Q: What does RPBE on r2SCAN geometries give for zirconium diffusing by the vacancy mechanism in hexagonal Re in P6₃/mmc, #194 (on Re's site, paired with a vacancy of Re) (remark: not checked against measurements)?
A: The Em in the (001) plane is 1.70 eV, the upper bound on the 3D migration barrier is 1.75 eV, the E_saddle,max (solute hops) − E_min (solute–vacancy pair) is 1.70 eV and the impurity–vacancy binding energy (positive if attractive) is 0.68 eV.

Task: estimate the optB86b-vdW on r2SCAN geometries result for Ni migration by the vacancy mechanism in PtAl2 in Fm-3m (on Al's site, paired with a vacancy of Al, rich limits set by the pure elements or spontaneous vacancies, ignoring other compounds) (remark: the same calculation in r2SCAN missed its lab check; diffusion in real samples may be far faster).
Answer: activation energy of diffusion with equilibrium vacancies, Pt-rich 1.89 eV and activation energy of diffusion with equilibrium vacancies, Al-rich 3.21 eV

Q: What does r2SCAN+rVV10 give for the ligand transfer F* + SiHCl(CH3)2 → H* + SiFCl(CH3)2, which hands H to a top Li atom (originally bonded to 5 F) on LiF surface with (100) orientation (1.18 nm² cell) (remark: a surface atom is also pulled from its site; the product has a lower form)?
A: The ΔZPE of reaction (separated reactants → separated products) is -0.01 eV.

Task: estimate the LAK on r2SCAN geometries result for a Ga atom (bonded to 5 O; 3.42 Å from the defect) at interstitial H (charge +1; as a hydroxyl; nearest metals Zn at 2.4 Å, In at 2.6 Å, Zn at 2.8 Å, Ga at 3.2 Å and Ga at 3.4 Å) in In-Ga-Zn oxide (amorphous, 3:2:1 metal atomic ratio) (remark: such values missed their lab check; a learned potential made the glass).
Answer: C_Q (e²qQ/h) of ⁷¹Ga 20.8 MHz

Task: estimate the optB88-vdW//rev-vdW-DF2 result for (CH₃)₂NNH₂* dissociation to N(CH₃)₂* + NH₂* on Ru(0001) with 0.6 p-cymene/nm² preadsorbed (1.59 nm² cell, cymene: p-cymene) (remark: the same calculation in rev-vdW-DF2 missed its lab check on clean surfaces' barriers; any barrier to entering the layer is left out).
Answer: transition-state energy referenced to the vapour-phase reactant -1.28 eV

Q: What does r2SCAN molecular dynamics give for one impact of a neutral 15 eV Ar atom on a-Si₃N₄ with F and NH (rearranged structure) (incident along the normal, aimed at a point 0.1 Å from the middle of the widest gap between the top atoms, on a line that passes 0.24 Å from H 1.7 Å below the top and 0.37 Å from N 2.5 Å below the top, slab at 0 K) (remark: not checked against measurements; the total energy wasn't well conserved; one trajectory, not a mean; a learned potential made the glass)?
A: The outgoing kinetic energy of the scattered argon projectile is 1.66 eV and the retained energy fraction of reflected Ar is 11.1 %.

Q: What does HSE06 (partly with r2SCAN force constants) + T-matrix and Boltzmann transport give for a lead-for-gallium substitution in rhombohedral ZnInGaO₄ in R3m, #160 (ordered model, charge +1, no free-carrier scattering, 1e20 defects/cm³, averaged over directions) (remark: the same calculation in r2SCAN missed its lab check on dopants that give free carriers; the real, disordered material conducts heat much less well)?
A: The lattice thermal conductivity at 300 K with defect scattering from the mass difference only is 20.2 W m⁻¹ K⁻¹.

Task: estimate the ωB97M-V/SMD//B3LYP-D4 result for the aqueous cleavage of the Si-N bond of Si(NH2)3-NH2 (a cluster model of silicon nitride) by HF (no further explicit waters, etchant at 1 mol/L, associative path) (remark: this method missed its lab check).
Answer: free energy of the pre-reaction complex with respect to the isolated reactants at 25 °C -19.6 kJ mol⁻¹, Gibbs free energy of the first transition state (Si-F bond formation and H transfer) relative to the separated reactants at 25 °C 12.6 kJ mol⁻¹, ΔG(INT) vs. separated reactants (adduct, 25 °C) -65.9 kJ mol⁻¹, Gibbs energy at 25 °C of the second transition state, where the silicon–nitrogen bond breaks, referenced to infinitely separated reactants -54.4 kJ mol⁻¹ and free energy of the product complex with respect to the isolated reactants at 25 °C -76.8 kJ mol⁻¹

Q: What does LDA on r2SCAN+rVV10 geometries give for a CoAl(110)/FE-Hf₀.₅Zr₀.₅O₂(001) (Pca2_1)/CoAl(110) junction at zero bias (short circuit) (8 cation planes thick, ordered alloy, CsCl-type CoAl strained to fit the film, abrupt single-domain model, polarization counted from cubic fluorite) (remark: the same calculation in r2SCAN+rVV10 missed its lab check; the electrode is strained by up to 6.9%; sensitive to spin; includes any change in the interface's bonding)?
A: The ferroelectric modulation of the electron barrier height (polarisation away from minus towards the electrode) is -1.09 eV.

Q: What does r²SCAN give for cubic Pt₃Ti (111) in Pm3̄m, #221 (L12 structure, 15.8 Å slab, relaxed in the 1×1 cell, cut between atomic planes 2.26 Å apart, with Pt and Ti outermost on both sides, for the Ti atom 2.05 Å below the outermost atom)?
A: The vertical shift from the bulk lattice site (positive towards the vacuum) is 0.23 angstrom, the displacement parallel to the surface from the ideal bulk site is 0.00 angstrom, the net Bader charge is 1.69 e and the shortest Ti-Pt interatomic distance is 2.582 angstrom.

Q: What does r²SCAN give for cleavage along the (111) plane of cubic MgO in Fm3̄m, #225 (cut between atomic planes 1.21 Å apart, with O outermost on one side and Mg on the other)?
A: The decohesion stress at 1.4 Å opening without atomic relaxation is 53.2 GPa, the decohesion stress at 1.9 Å opening without atomic relaxation is 19.7 GPa, the decohesion stress at 2.6 Å opening without atomic relaxation is 6.38 GPa and the decohesion stress at 3.6 Å opening without atomic relaxation is 2.21 GPa.

Q: What does optB88-vdW//rev-vdW-DF2 give for CO-precovered Ir(111) (7.8 CO per nm²) with adsorbed CO₂ (1.03 nm² cell) (remark: the same calculation in rev-vdW-DF2 missed its lab check on clean surfaces)?
A: The chemisorption or physisorption energy (negative if bound) is -0.25 eV and the adsorption energy relative to that on the clean surface (positive = destabilized) is -0.02 eV.

Task: estimate the HSE06 ΔSCF on r2SCAN+rVV10 geometries result for a surface O atom (bonded to H and 2 Zr, and to Zr of the adsorbate; level with the adsorbate-free surface's top heavy atom) beside the adsorbed product of the step O-H* + ZrCp(NMe2)3 → O-Zr(C5H5)(NMe2)2* + HNMe2 on surface-hydroxylated m-ZrO₂(001) (7.5 OH_br/nm²) (coverage 0.93 per nm²) (remark: its lab check passed, but had no case like this; the product may have lower forms).
Answer: O 1s core-level binding energy (CLBE, from the surface's pre-adsorption vacuum level, aligned to one measured peak) 537.02 eV and O 1s BE shift from the substrate signal 1.97 eV

Q: What does r2SCAN+rVV10//rev-vdW-DF2 give for CH₃CH₂CH₂CH₃ adsorbed on the Al/Ru termination of RuAl(110) (remark: the same calculation in rev-vdW-DF2 missed its lab check; the slab's lower magnetic state isn't used)?
A: The chemisorption or physisorption energy (negative if bound) is -0.74 eV and the energy of formation from CH₄(g) and H₂(g) is 1.48 eV.

Q: What does HSE06 give for a Si vacancy near the interface of SiO2 on Si0.75Ge0.25(110) strained to Si (0.8 Å into the Si0.75Ge0.25 from interface 2, at a site bonded to 1 O + 3 Si) (remark: one site in one model)?
A: The M_tot (spin) for charge state -2 is 0.00 Bohr magnetons and the min. O-Si distance across vacancy (charge state -2) is 1.70 angstrom.

Q: What does r2SCAN+rVV10 give for the band of the antisymmetric Si-C stretch of CH3 bonded to Si (mixed with the rock of CH3 bonded to Si; motion of the slab's own bonds; one mode per cell) at the reacting site before the step O-H* + HfCl4 → O-HfCl3* + HCl on α-cristobalite SiO2(101) with 2.4 OSiMe3 and 2.4 OH per nm² (1.6 nm² cell) (remark: one of several forms of this termination; less sure, as it couples to atoms that were held)?
A: The fraction of the band's vibrational character from the assigned motion is 49 %.